Calculated properties

Compound & Case & Theory & Remark & Result \\
\hline
gas-phase reaction Hf(MeCp)2(CH3)2 + HOSiH2OSiH2OH → Hf(OSiH2OSiH2OH)(MeCp)2(CH3) + CH4 & path: direct proton transfer from the second OH; second reactant: a molecular model of a pair of neighbouring silanols; surface modeled: silica & PW6B95-D3(BJ)//ωB97X-D3(BJ) & not checked against measurements & enthalpy of the singlet transition state for step 1 of 2 relative to the separated reactants at 298 K -1.5 kJ mol⁻¹ \\
exchange reaction TaI$_5$(g) + BCl$_3$(g) → TaClI$_4$(g) + BCl$_2$I(g) & - & ωB97M-V//ωB97X-D3(BJ) & not checked against measurements & enthalpy of the singlet transition state for step 1 of 2 relative to the separated reactants at 298 K 3.6 kJ mol⁻¹ \\
gas-phase oxidative addition Ir(C2H4)Cp + CH4 → IrH(C2H4)(CH3)Cp & - & PBE0-D3(BJ)//ωB97X-D3(BJ) & the same calculation in ωB97M-V missed its lab check on activation energies & enthalpy of the singlet transition state for step 2 of 2 relative to the separated reactants at 298 K -34.1 kJ mol⁻¹ \\
exchange reaction MoO$_2$I$_2$(g) + BCl$_3$(g) → MoO$_2$ClI(g) + BCl$_2$I(g) & - & ωB97M-V//ωB97X-D3(BJ) & not checked against measurements; a lower saddle may exist & enthalpy of the singlet transition state for step 2 of 2 relative to the separated reactants at 298 K 59.8 kJ mol⁻¹ \\
homogeneous gas reaction RhCl3 + SiHCl → Rh(SiHCl2)Cl2 (bond insertion) & - & CCSD(T)//ωB97X-D3(BJ) & the same calculation in ωB97M-V missed its lab check on activation energies; a ground state's spin is unsure; its basis overbinds saddles with such heavy atoms, so the barrier is probably too low & enthalpy of the singlet transition state for step 2 of 2 relative to the separated reactants at 298 K -372.0 kJ mol⁻¹ \\
gas-phase ligand exchange MoO2(acac)2 + AlCl3 → MoO2(acac)Cl + Al(acac)Cl2 & acac: acetylacetonate & PBE0-D3(BJ)//ωB97X-D3(BJ) & not checked against measurements; part of the path wasn't followed, so the barrier may be higher & enthalpy of the singlet transition state relative to the separated reactants at 298 K -94.1 kJ mol⁻¹ \\
the gas-phase ligand exchange PtCl2(CO)2 + GeH4 → PtHCl(CO)2 + GeH3Cl & - & r²SCAN-D4//ωB97X-D3(BJ) & not checked against measurements & enthalpy of the singlet transition state for step 1 of 2 relative to the separated reactants at 298 K 98.2 kJ mol⁻¹ \\